Computed values

Q: What does r²SCAN, against HSE06's band edges give for an interstitial fluorine atom (F$_{i}$) in zinc-blende indium phosphide?
A: The defect's donor level, below the conduction-band bottom is 1.18 eV, the defect's acceptor level, above the valence-band top is 0.17 eV and the defect's deepest level, from the nearer band edge is 0.17 eV.

Q: What does r²SCAN, against HSE06's band edges give for P on O's site in tetragonal BaO2 [I4/mmm]?
A: The defect's donor level, below the conduction-band bottom is 2.13 eV, the defect's acceptor level, above the valence-band top is 3.08 eV, the defect's deepest level, from the nearer band edge is 1.69 eV, the peak of the defect's emission is 2.24 eV and the defect's classical barrier to capture is 1.49 eV.

Task: estimate the r²SCAN, against HSE06's band edges result for a bismuth-for-tin substitution (BiSn) in orthorhombic calcium orthostannate [Pbam, No. 55].
Answer: defect's donor level, below the conduction-band bottom 1.83 eV, defect's acceptor level, above the valence-band top 2.85 eV and defect's deepest level, from the nearer band edge 1.83 eV

Task: estimate the r²SCAN, against HSE06's band edges result for an interstitial chlorine atom (Cl$_{i}$) in orthorhombic BaZn$_2$O$_3$ [Immm, No. 71].
Answer: defect's donor level, below the conduction-band bottom 1.64 eV, defect's acceptor level, above the valence-band top 1.52 eV and defect's deepest level, from the nearer band edge 1.52 eV